Calculated properties

| Formula | Symmetry | System | Method | Remark | Unstable stacking energy, atoms relaxed laterally as well as along the fault normal [mJ/m²] |
|---|---|---|---|---|---|
| TiGe2 | Fddd | γ-line for a rigid shift of 1/2[01-1] on the (011) plane, cut between planes with d = 2.18 Å, axes chosen so that c > a > b | PBEsol on r2SCAN geometries | not checked against measurements | 1350 |